Within PBEsol+DMFT at 600 K with a fixed double counting, paramagnetic, trigonal NiTiTe₂ (#164) (double counting: fixed, bands: pbesol, kelvin: 600) is found to have a band gap of the paramagnetic state from DMFT of 0.0 eV, a DMFT mass renormalization of 1.40, a DMFT Sommerfeld coefficient per mole of formula units of 5.6 mJ/(mol K²), a largest screened local moment along one axis from paramagnetic DMFT of 0.20 Bohr magnetons and a largest equal-time local moment along one axis in DMFT of 1.68 Bohr magnetons.

monoclinic NiPd₃Au₇ (#8) (u: 7.2, double counting: fixed, bands: r2scan, kelvin: 600) was studied in r²SCAN+DMFT at 600 K with U = 7.2 eV and a fixed double counting, paramagnetic, where its band gap of the paramagnetic state from DMFT equals 0.0 eV, its largest screened local moment along one axis from paramagnetic DMFT equals 0.63 Bohr magnetons and its largest equal-time local moment along one axis in DMFT equals 1.01 Bohr magnetons.

Within PBEsol+DMFT at 600 K with U = 5 eV and a fixed double counting, paramagnetic, cubic Ni₂Pd₆B (#225) (u: 5.0, double counting: fixed, bands: pbesol, kelvin: 600) is found to have a band gap of the paramagnetic state from DMFT of 0.0 eV, a DMFT mass renormalization of 2.30, a DMFT Sommerfeld coefficient per mole of formula units of 60.5 mJ/(mol K²), a largest screened local moment along one axis from paramagnetic DMFT of 0.70 Bohr magnetons and a largest equal-time local moment along one axis in DMFT of 1.11 Bohr magnetons.

FeNi4Al6 (Immm) (double counting: fixed, bands: pbesol, kelvin: 600) was studied in PBEsol+DMFT at 600 K with a fixed double counting, paramagnetic, where its band gap of the paramagnetic state from DMFT equals 0.0 eV, its DMFT mass renormalization equals 1.36, its DMFT Sommerfeld coefficient per mole of formula units equals 13.5 mJ/(mol K²), its largest screened local moment along one axis from paramagnetic DMFT equals 0.43 Bohr magnetons and its largest equal-time local moment along one axis in DMFT equals 1.69 Bohr magnetons.